First-principles data

PBE run on HgZn5S5Te [P3m1] finished: E_form = -0.59 eV per atom
HSE06@PBE run on InAl3Sb4 [Amm2], -1% uniaxial strain along [001] finished: theoretical energy band gap = 1.37 eV
LDA run on Sb2Se2Te [R-3m] (remark: without LO-TO splitting) finished: highest Γ-point phonon frequency = 196 cm-1
r2SCAN run on gamma′-AlNi3 finished: net spin moment = 0.22 μB per atom; vs experiment: saturation moment per atom = 0.0563 μB (magnetization measurement)
LDA run on SnSe, sheet, +4.8% biaxial strain in its plane finished: ionization potential = 5.05 eV
PBE run on intermetallic VPtNi [Pmmm], +1.5% (001) biaxial strain finished: theoretical energy band gap = 0.00 eV
MS2 run on GeTeSe4 [Cmmm], P = 1.5 GPa finished: electronic density of states near the Fermi level (within about 0.2 eV) = 0.481 states/eV per atom
PET-MAD-S 1.6 (machine-learned potential) run on WVC2 [Pmm2] finished: B0 = 276 GPa
PBEsol run on palladium ditelluride [Pa-3] finished: volumetric mass density = 8.457 g/cm³, average nearest-neighbor distance = 2.714 Å, lattice parameter a = 6.573 Å, mean distance between the tellurium site and the 4 closest atoms = 2.782 Å; vs experiment: PdTe2 (Cd(OH)2 (C6) type, P-3m1): density = 8.3 g/cm³ (single crystal, X-ray density)
MACE-MPA-0 (machine-learned potential) run on Ga3Al3NAs5 [Pmm2], biaxially strained by +1.6% in the (001) plane, cell otherwise fixed finished: total energy per atom referenced to zero strain = 5.118 meV per atom, average in-plane stress (tensile positive) = 2.346 GPa
PBEsol run on Si5GeN8 [Pm], +2.4% strain along the [010] axis, no transverse cell relaxation finished: average nearest-neighbor distance = 1.750 Å, min. N–1NN distance = 1.727 Å, largest N–ligand distance in the first coordination shell = 1.842 Å
rev-vdW-DF2 run on SnGe2Si5 [P3m1], +1.6% biaxial strain in the (0001) plane finished: mean atomic volume = 23.4 A^3/atom
PBEsol run on yttrium indium nitride YInN2 [P4/mmm] finished: VRH shear modulus G = 107.7 GPa, polycrystalline Young's modulus (Hill) = 265.7 GPa, elastic modulus C11 = 320.8 GPa, elastic modulus C12 = 79.48 GPa, elastic modulus C13 = 99.34 GPa, elastic modulus C33 = 300.4 GPa
PBE run on ZrAg5 [F-43m] finished: theoretical energy band gap = 0.00 eV
r2SCAN run on zirconium tungsten nitride ZrWN2 [P-6m2], P = 7.5 GPa finished: mean atomic volume = 10.7 A^3/atom
PBEsol run on GaAlP2 [P3m1] (remark: without LO-TO splitting) finished: highest Γ-point phonon frequency = 438 cm-1